DFT results

orthorhombic Ga₅BP₆ (space group Pmm2) was studied in HLE17, where its computed band gap equals 1.77 eV.
In2AlNAs2 (space group P3m1) was studied in PBEsol (remark: without LO-TO splitting), where its ω_max(Γ) equals 670 cm-1.
Within PBEsol, CaZnO2 (space group P-4m2) is found to have an E_f of -2.12 eV atom⁻¹.
Within LDA, hexagonal YCu₃Al₂ (space group P6/mmm) is found to have a volume per atom of 15.0 Å³/atom.
CaIn2Se4 (space group I422) was studied in PET-OMAD-S (machine-learned potential), where its Hill-averaged shear modulus GH equals 16.02 GPa, its Young's modulus (Voigt–Reuss–Hill average) equals 41.54 GPa, its C11 equals 43.82 GPa, its C12 equals 29.88 GPa, its C13 equals 17.71 GPa and its C33 equals 95.68 GPa.
rhombohedral ordered Sn₀.₆Si₀.₃Ge₀.₁ (space group R3m) (+1% axial strain in the [112̄0] direction) was studied in HSE06, where its volume per atom equals 29.1 Å³/atom.
Within LDA, inverse perovskite Ti₃InN is found to have a density of electronic states g(E) within roughly 0.4 eV on either side of the Fermi level of 1.107 states/eV per atom.
Within LDA, cubic KSrMg₄ (space group F4̄3m) is found to have a computed band gap of 0.00 eV.
Within HSE06, hexagonal Rh₂B₃ (space group P6₃/mmc) is found to have a computed band gap of 0.00 eV.
Within PET-MAD-S 1.6 (machine-learned potential), BeHgS2 (space group P-4m2) is found to have an E_f of -0.67 eV atom⁻¹.
Within PBEsol, trigonal ordered Cd₀.₂₅Zn₀.₇₅S₀.₇₅Te₀.₂₅ (space group P3m1) (P = 0.5 GPa) (remark: without LO-TO splitting) is found to have an ω_max(Γ) of 335 cm-1.
Mg2YNi2 (space group I4/mmm) was studied in PBEsol, where its E_f equals -0.18 eV atom⁻¹.